Calculated properties

When substitutional S on the Si site in zincblende Si0.5Ge0.5 (alloy with ordered site occupancy, spin-only moment 1 μ_B at charge state +1, 0 μ_B at charge state 0) is calculated with DD-r2SCAN, the ΔQ in the one-dimensional configuration coordinate diagram (+1/0) is 0.54 amu^½ Å and the peak atomic displacement for the +1/0 charge-state pair is 0.02 Å. We ran r2SCAN+rVV10//rev-vdW-DF2 on CH2CO* on Ru(0001) (remark: the same calculation in rev-vdW-DF2 missed its lab check) and found that its surface binding energy of the adsorbate, Eb (negative if bound) is -2.35 eV and its formation energy referenced to gas-phase CH4, H2O and H2 is 1.94 eV. We ran LC-ωPBE-D3(BJ)/SMD//B3LYP-D4 on the aqueous reaction with reactants CH3C(O)OOH and SiHF(OH)2 and products CH3COOH and SiF(OH)3 (in pure water, 1 M undissociated molecules, continuum solvation only) (remark: checked against only a few measurements) and found that its ΔrG(25 °C) is -449.1 kJ mol⁻¹. We ran rev-vdW-DF2 on *CHCHCCH decomposition to *CHCHC + *CH over the Ni/Si-terminated (010) facet of NiSi (lattice constants b < a < c) (remark: this method missed its lab check; a much lower path may exist) and found that its intrinsic activation energy of the surface step, from the adsorbed reactant is 1.78 eV. We ran ωB97M-V//PBE0-D3(BJ) on the gas-phase reaction [ScPh3]2 → 2 ScPh3 (remark: not checked against measurements) and found that its enthalpy of dissociation at 298 K is 289.5 kJ mol⁻¹, its Gibbs free energy of reaction at 298 K and 1 bar is 224 kJ mol⁻¹, its Gibbs free energy of reaction at 500 K and 1 bar is 178 kJ mol⁻¹ and its Gibbs free energy of reaction at 700 K and 1 bar is 133 kJ mol⁻¹. We ran rev-vdW-DF2//r2SCAN+rVV10 on the reaction OH(surface) + HF(g) → F(surface) + H2O(g) on rearranged OH-terminated amorphous SiO2 with 2.8 OH/nm² replaced by F (surface area of 1.45 nm² per cell) (remark: not checked against measurements; one patch of a glass that a learned potential made) and found that its mean energy change of the reaction on going from zero to this coverage is -0.32 eV and its coverage-averaged reaction energy, 1.4 nm⁻² → this coverage is -0.30 eV. We ran RPBE//rev-vdW-DF2 on the reaction Mo(PF)F* → Mo(PF)* + F* on Mo(110) (remark: this method puts whole depositions too far uphill) and found that its reaction energy for separately adsorbed reactants and products is 0.38 eV. When an O atom (bonded to 4 In; 3.57 Å from the defect) at an O vacancy holding one H (charge -1; as H on metal; the missing O was bonded to 1 In and 2 Zn; nearest metals Zn at 1.2 Å, In at 1.9 Å, Zn at 2.1 Å, Ga at 3.1 Å and Zn at 3.7 Å) in low-density a-InGaZnO4 model with ρ = 5.53 g·cm⁻³ is calculated with r²SCAN (remark: not checked against measurements; a learned potential made the glass; metals trap two of the electrons, and in HSE06 such forms are almost never as stable as charge +1; includes a lasting rearrangement of the glass; without the cell's charged background, about 0.2 eV higher per unit of positive charge; with the core hole its sign may differ), the initial-state O 1s core-level binding energy shift relative to the O average in the defect-free film is -0.32 eV and the O 1s BE shift (initial state only, same atom, defective minus pristine) is -0.20 eV. We ran r2SCAN+rVV10 on a free-standing (10-10)-cut membrane of corundum-structured Al2O3 (R-3c) comprising 12 cationic layers (Miller indices refer to a 4.8 × 4.8 × 13.0 Å cell, 2 O per 62 Å² cell on each surface replaced by 2 F each) (remark: not checked against measurements) and found that its effective coordination number in cation layer 7, counted from the surface with the higher vacuum level is 5.8, its effective coordination number in cation layer 8, counted from the surface with the higher vacuum level is 5.8, its effective coordination number in cation layer 9, counted from the surface with the higher vacuum level is 5.8, its effective coordination number in cation layer 10, counted from the surface with the higher vacuum level is 5.6, its effective coordination number in cation layer 11, counted from the surface with the higher vacuum level is 5.4 and its effective coordination number in cation layer 12, counted from the surface with the higher vacuum level is 4.6. We ran rev-vdW-DF2 on an ordered monolayer of the thiol C2H6S (R-SH → RS* + H*, R = ethyl, H* on a surface anion) on bare monoclinic ZrO2(-111) (2.25 molecules per nm², 1 per cell) (remark: not checked against measurements) and found that its ΔE_rxn per molecule (vs uncoated surface + gas, negative if favourable) is -1.53 eV and its monolayer formation energy per unit area from the uncoated surface and the gas (negative if favourable) is -3.4 eV/nm². When the etch reaction MnCl2(s) + PMe3(g) → MnCl2(PMe3)(g) of MnCl2 in its bulk form [R-3m] is calculated with HSE06-D3(BJ)//r2SCAN+rVV10 (remark: only r2SCAN+rVV10 has a lab check's verdict), the overall ΔE per removed atom is 1.23 eV. We ran HISS + one-dimensional multiphonon theory with HSE06 coupling on substitutional Sb on the Si site in beta-Si3N4 [P63/m] (spin state with total moment 0 μB for defect charge -1 and 1 μB for defect charge -2) (remark: it has rearranged away from the named sites; such values missed their lab check badly, and real capture can be far faster) and found that its direct multiphonon electron capture cross-section at 300 K, charge state -1 is 9.7e-21 cm². We ran HSE06 on r2SCAN+rVV10 geometries on a pair of identically oriented InSe monolayers stacked as AbbA BccB (layers pressed together at 2 GPa, registry given from bottom to top, anions as capital letters) (remark: not checked against measurements) and found that its E_VBM − E_vac (top-side vacuum, k at 0.19 of Γ→K) is -6.015 eV, its fraction of the VBM state localized on layer 1 from the bottom is 51 %, its fraction of the VBM state localized on layer 2 from the bottom is 49 %, its CBM energy at the Γ point referenced to the top-surface vacuum level is -4.282 eV, its proportion of the conduction-band-edge state localised in layer 1 from the bottom is 47 % and its proportion of the conduction-band-edge state localised in layer 2 from the bottom is 53 %. We ran CCSD(T)//ωB97X-D3(BJ) on the gas-phase dissociative electron attachment e⁻ + Hmmp → mmp + H⁻ (parent molecule: 1-methoxy-2-methyl-2-propanol, mmp: 1-methoxy-2-methyl-2-propoxyl radical) (remark: not checked against measurements) and found that its 0 K thermochemical threshold energy is 3.85 eV. We ran r2SCAN+rVV10 on an unsupported (100) nanosheet comprising 6 cationic layers of m-Hf0.5Zr0.5O2 (P21/c) (alternating planes of hafnium and zirconium, uptake of 1 NH3 per 27 Å² cell on each face) (remark: not checked against measurements) and found that its average bond length in cation layer 1 from the surface (averaged over both surfaces) is 2.112 Å, its average bond length in cation layer 2 from the surface (averaged over both surfaces) is 2.132 Å and its average bond length in cation layer 3 from the surface (averaged over both surfaces) is 2.135 Å. We ran r2SCAN on HSE06 geometries on Se on Si's site next to a vacancy of Si in diamond cubic Si [Fd-3m] (charge +1, spin 1/2, about Cs symmetry, nucleus: Si with 4 Si at 2.36 Å, 3.81 Å from the atom with the most spin) (remark: the isotropic part lacks core polarization) and found that its Fermi-contact hyperfine coupling a for silicon-29 is -27.5 MHz and its anisotropic ²⁹Si hyperfine constant b (A∥ = a + 2b) is -4.79 MHz. We ran r2SCAN+rVV10 on initially bare Cu(110), after adsorbing 16.7 N per nm² (0.72 nm² cell) (remark: a rebuilt layer, which a real surface needn't reach; from a provisional projection; the slab may be too thin) and found that its average ICOHP(N–Cu) (added N bound to 5 Cu, one or more of which sit over 0.6 Å above it) is -3.14 eV and its average order of the N–Cu bonds as given by ICOBI for introduced nitrogen (coordinated by 5 Cu, at least one exceeding its height by more than 0.6 Å) is 0.38. We ran harmonic transition-state theory on optB88-vdW//rev-vdW-DF2 on the reaction CF3C(O)O* → CF3* + CO2* on Ir(211) (remark: the same calculation in rev-vdW-DF2 missed its lab check on barriers) and found that its lg(k_fwd/s⁻¹) at 200 °C is -8.1, its lg(k_fwd/s⁻¹) at 300 °C is -4.3, its lg(k_fwd/s⁻¹) at 400 °C is -1.7 and its base-10 logarithm of the per-site reverse rate constant in s⁻¹ at 300 °C and unit coverages is -6.5. When atomic F adsorbed on fluorinated bixbyite In2O3(111), with 3.4 bridging F per nm² (0.56/nm² coverage) is calculated with r2SCAN+rVV10 (remark: not checked against measurements; a self-trapped state could be lower; the gap nearly closes, so it's sensitive to the cell and method), the adsorption energy, negative when adsorption is favourable is -2.29 eV and the adsorption energy using one-half the total energy of free F2 as the zero is -1.43 eV. We ran r2SCAN+rVV10 on Sn-substituted Pca2₁ ZrO2, 25% of cation sites (zero stress, single Zr24Sn8O64 SQS, homogeneous polarization switching via Pbcm, O ions crossing the cation planes) and found that its mean distance moved by the anions relative to the cations is 0.838 Å and its effective charge per anion over the polarisation reversal path is -2.05 e. We ran r2SCAN+rVV10 on the reaction C5H13O2Si* + H2O → C5H14O3Si + H* at a full inhibitor layer of trimethoxy(propyl)silane (bound by Si(nPr)(OMe)3 + H* → SiC5H13O2* + CH4O; 2.5 per nm²) on amorphous HfO2 with 6.7 OH per nm² (1.19 nm² cell) (remark: one patch of a glass that a learned potential made) and found that its newly formed H-O bond length in the product is 0.96 Å. When the 12 O atoms (those within 4 Å of the defect) at an O vacancy holding one H (charge +1; as H on metal; the missing O was bonded to 1 In and 2 Ga; nearest metals Ga at 1.8 Å, In at 2.0 Å, Ga at 2.7 Å, Ga at 3.0 Å and In at 3.2 Å) in amorphous In-Ga mixed oxide with a molar In-to-Ga ratio of 1:1 is calculated with r²SCAN (remark: not checked against measurements; a learned potential made the glass; without the cell's charged background, about 0.2 eV higher per unit of positive charge), the average O 1s XPS binding-energy shift (initial-state approximation, referenced to the same atoms without the defect) is 0.01 eV. We ran transition-state theory on rev-vdW-DF2//r2SCAN+rVV10 on the reaction Mo(NtBu)2(NMe2)2 → Mo(NtBu)2(NMe2)* + NMe2* (Mo(NtBu)2(NMe2)2 = bis(tert-butylimido)bis(dimethylamido)molybdenum) at a full inhibitor layer of bis(dimethylamino)dimethylsilane (bound by SiMe2(NMe2)2 → SiC4H12N* + C2H6N*; 1.1 per nm²), less one molecule per cell, on bare TiN(100) (1.78 nm² cell, gas at 10 Pa) (remark: not checked against measurements; an unconfirmed saddle; with estimated vibrations) and found that its log₁₀ of the net reaction rate per surface site (s⁻¹) at 150 °C, side reactions ignored is -7.0, its log₁₀ of the net reaction rate per surface site (s⁻¹) at 250 °C, side reactions ignored is -3.2 and its log₁₀ of the net reaction rate per surface site (s⁻¹) at 350 °C, side reactions ignored is -0.9. We ran ωB97M-V without VV10//ωB97X-D3(BJ) on gaseous RhCp(CO)(NCMe) (name: (acetonitrile)(carbonyl)(cyclopentadienyl)rhodium) (remark: not checked against measurements) and found that its mean static electronic polarizability ⟨α⟩ is 20.9 Å³. When an F atom (bonded to W; F-W 1.87 Å) of intact adsorbed WF6 on AlN(10-10) (clean surface) (adsorption density 1.08 nm⁻²) is calculated with r2SCAN ΔSCF on r2SCAN+rVV10 geometries (remark: not checked against measurements; partly dissociated, with a bond stretched by over 18%; at best metastable, as a reacted form is lower; less sure, as electrons probably drifted into a level that the hole pulls down), the F 1s XPS chemical shift referenced to the F atom bonded to W in the free WF6 molecule is -3.44 eV and the F 1s core-level shift minus its initial-state part, relative to F bonded to W in gas-phase WF6 is -1.79 eV. We ran rev-vdW-DF2 on CpH(ads) on Ni(111) and found that its change in zero-point energy upon adsorption is -0.01 eV, its Bader net charge Q_ads is -0.24 e, its ΔΦ_ads at an area of 0.85 nm² per adsorbate is -1.06 eV and its wavenumber of the stiffest harmonic adsorbate mode is 3065 cm-1. We ran CCSD(T)//ωB97X-D3(BJ) on the gas-phase EI fragmentation NH2Br + e⁻ → [NH2]⁺ + Br + 2e⁻ (remark: not checked against measurements) and found that its 0 K thermochemical threshold energy is 13.23 eV. We ran harmonic transition-state theory on rev-vdW-DF2 on the reaction Al(CH3)Br* → AlBr* + CH3* on W(110) (remark: this method missed its lab check on barriers; the barrier may be far too high, as the path may not begin at the reactant's lowest pose; no saddle, as the path falls straight to the products) and found that its base-10 logarithm of the per-site reverse rate constant in s⁻¹ at 300 °C and unit coverages is 8.4. When gaseous Fe(CO)3(CNMe) (name: tricarbonyl(methyl isocyanide)iron) is calculated with ωB97M-V//ωB97X-D3(BJ) (remark: not checked against measurements), the VDE (anion) is 2.35 eV. We ran r2SCAN+rVV10 on atomic Cl adsorbed on zinc-blende ZnS(110), with one H2S for each top Zn, a third of them split into SH and H (coverage 0.82 per nm²) (remark: the surface is metastable, as it has a lower form; at best metastable, as a reacted form is lower in r2SCAN+rVV10) and found that its surface distortion energy is 0.22 eV, its interaction energy between the distorted adsorbate and distorted surface is -1.59 eV, its nonlocal correlation contribution to the adsorption energy (dispersion) is -0.12 eV, its change in zero-point energy upon adsorption is 0.02 eV and its maximum adsorbate vibrational wavenumber (harmonic approximation) is 168 cm-1. When the gas-phase dissociation C2HCl3⁺ → CCl2CH⁺ (rearranged) + Cl (parent molecule: trichloroethylene) is calculated with ωB97M-V//ωB97X-D3(BJ) (remark: not checked against measurements), the dissociation energy D_0 is 3.19 eV. When gaseous AsCl2(NEtMe)⁺ (doublet, cation of: dichloro(ethylmethylamino)arsine) is calculated with ωB97X-D3(BJ) (remark: the ion is at best metastable), the E_ZPE is 3.081 eV.